Calculated properties

Task: estimate the AM05 result for the (110) surface of Ru5GeSi4 (P4/mmm) (4.1 Å film).
Answer: density of states N(E) averaged over approximately E_F ± 0.2 eV 0.765 states/eV per atom

Q: What does LDA+U+SOC give for a sheet of NdTe3 (Cmcm) (1 layer) (remark: doubtful)?
A: The density of states N(E) averaged over approximately E_F ± 0.2 eV is 0.334 states/eV per atom.

Task: estimate the r2SCAN+rVV10 result for a sheet of NbW2S4Te2 (Cm) (1 layer).
Answer: density of states N(E) averaged over approximately E_F ± 0.2 eV 0.351 states/eV per atom

Task: estimate the AM05 result for FeLaGe3 (I4mm, tetragonal).
Answer: density of states N(E) averaged over approximately E_F ± 0.2 eV 0.489 states/eV per atom

Task: estimate the LDA (VWN) result for the (100) facet of SnAg2Ca (Pmmn, orthorhombic) (t_film = 12.2 Å).
Answer: density of states N(E) averaged over approximately E_F ± 0.2 eV 0.386 states/eV per atom

Task: estimate the AM05 result for the (10-10) facet of Bi2SnZr6 (P-62m, hexagonal) (t_film = 6.7 Å).
Answer: density of states N(E) averaged over approximately E_F ± 0.2 eV 1.319 states/eV per atom

Task: estimate the r2SCAN+rVV10 result for SnCd4Se5 (I4/mmm, tetragonal).
Answer: density of states N(E) averaged over approximately E_F ± 0.2 eV 0.122 states/eV per atom

Task: estimate the HSE06 result for the (10-11) facet of Sn2Ir2Zn (P-3m1, trigonal) (t_film = 12.4 Å).
Answer: density of states N(E) averaged over approximately E_F ± 0.2 eV 0.348 states/eV per atom